{"compound": "Au2Ca2Ba", "space_group": "I4/mmm", "system": "Cd substitutional on Au, site fraction 1/10", "method": "vdW-DF2", "remark": "doubtful: it includes the strain energy of another functional's geometry", "substitution energy E_sub [eV]": 1.4}
{"compound": "Ba4O3", "space_group": "P-43m", "system": "Cs substitutional on Ba, site fraction 1/16", "method": "DFT-PBEsol", "substitution energy E_sub [eV]": 1.2}
{"compound": "In2Sc3Y2N7", "space_group": "R3m", "system": "O substitutional on N (site 3 of 7), site fraction 1/21", "method": "DFT-r2SCAN", "remark": "doubtful", "substitution energy E_sub [eV]": -2.9}
{"compound": "Al (aluminum)", "space_group": "Immm", "system": "Ir substitutional, site fraction 1/48", "method": "MACE-MPA-0 (machine-learned potential)", "substitution energy E_sub [eV]": -1.7}
{"compound": "MgZnSSe", "space_group": "Cm", "system": "Cu substituting for Zn (site 1 of 3), 1 in 9", "method": "DFT-PBEsol", "substitution energy E_sub [eV]": 1.7}
{"compound": "Ca2SnO4", "space_group": "Pbam", "system": "Pb substituting for Ca, 1 in 8", "method": "optB86b-vdW", "remark": "doubtful: it includes the strain energy of another functional's geometry", "substitution energy E_sub [eV]": 4.6}
{"compound": "ScTiCu4GaAl", "space_group": "P4/mmm", "system": "Zn substituting for Cu, 1 in 16", "method": "r2SCAN+rVV10", "substitution energy E_sub [eV]": 0.3}
{"compound": "Al2NiFe", "space_group": "P4/mmm", "system": "Cu substitutional on Ni, site fraction 1/8", "method": "DFT-PBEsol", "substitution energy E_sub [eV]": 0.8}
{"compound": "InSb (indium(III) antimonide)", "system": "Ru substitutional on In, site fraction 1/16", "method": "MACE-MPA-0+D3(BJ) (machine-learned potential)", "substitution energy E_sub [eV]": 1.3}
{"compound": "Sr2PbO4-type cadmium orthostannate", "system": "Ca substitutional on Sn, site fraction 1/4", "method": "r2SCAN+D3(BJ)", "substitution energy E_sub [eV]": 1.9}
{"compound": "NbPt12Al3", "space_group": "P4/mmm", "system": "Si substituting for Al (site 2 of 2), 1 in 6", "method": "PET-OMAD-S (machine-learned potential)", "substitution energy E_sub [eV]": 1.2}
{"compound": "TiZrTe4", "space_group": "P2/m", "system": "Ni substitutional on Ti, site fraction 1/4", "method": "MS-B86bl", "remark": "doubtful: it includes the strain energy of another functional's geometry", "substitution energy E_sub [eV]": 2.4}
{"compound": "Mn5Si3-type Y5Si3", "system": "Be substitutional on Si, site fraction 1/18", "method": "PET-MAD-S 1.6 (machine-learned potential)", "substitution energy E_sub [eV]": 2.3}
{"compound": "BaIrO3 (barium iridate)", "space_group": "C2/c", "system": "La substitutional on Ba (10-fold site), site fraction 1/6", "method": "DFT-PBEsol", "substitution energy E_sub [eV]": -1.6}
{"compound": "SrSc2O4", "space_group": "Cmcm", "system": "La substituting for Sr, 1 in 6", "method": "vdW-DF3-opt1", "remark": "doubtful: it includes the strain energy of another functional's geometry", "substitution energy E_sub [eV]": -0.3}
{"compound": "Ca2PtAu", "space_group": "Amm2", "system": "Na substituting for Ca (next to 4 Au and 3 Pt), 1 in 12", "method": "DFT-r2SCAN", "substitution energy E_sub [eV]": 1.3}
{"compound": "Pb2AsI", "space_group": "R3m", "system": "S substituting for As, 1 in 7", "method": "PET-OMat-S (machine-learned potential)", "substitution energy E_sub [eV]": -0.6}
{"compound": "NaMgSb", "space_group": "P4/nmm", "system": "Ca substituting for Mg, 1 in 16", "method": "DFT (LDA)", "remark": "doubtful: it includes the strain energy of another functional's geometry", "substitution energy E_sub [eV]": -0.5}
{"compound": "zinc-blende beryllium selenide", "space_group": "F-43m", "system": "C substitutional on Be, site fraction 1/27", "method": "DFT-HSE06", "remark": "doubtful: it includes the strain energy of another functional's geometry", "substitution energy E_sub [eV]": 7.1}
{"compound": "HgCdTe2", "space_group": "P3m1", "system": "Au substitutional on Hg (site 2 of 2), site fraction 1/8", "method": "WC", "remark": "doubtful: it includes the strain energy of another functional's geometry", "substitution energy E_sub [eV]": 1.2}
{"compound": "Mg2HgZnTe4", "space_group": "P-4m2", "system": "Ga substituting for Zn, 1 in 4", "method": "BLYP", "remark": "doubtful: it includes the strain energy of another functional's geometry", "substitution energy E_sub [eV]": 0.5}
{"compound": "SnSiC2", "space_group": "R3m", "system": "Bi substitutional on Sn, site fraction 1/7", "method": "r2SCAN+D3(BJ)", "remark": "doubtful: it includes the strain energy of another functional's geometry", "substitution energy E_sub [eV]": 2.1}
{"compound": "SnRb2As2", "space_group": "Ibam", "system": "P substitutional on As, site fraction 1/12", "method": "DFT-PBEsol", "substitution energy E_sub [eV]": 0.1}
{"compound": "ZrAuZn2", "space_group": "F-43m", "system": "Ni substituting for Zn (next to 4 Au and 4 Zn), 1 in 16", "method": "AM05", "remark": "doubtful: it includes the strain energy of another functional's geometry", "substitution energy E_sub [eV]": -0.2}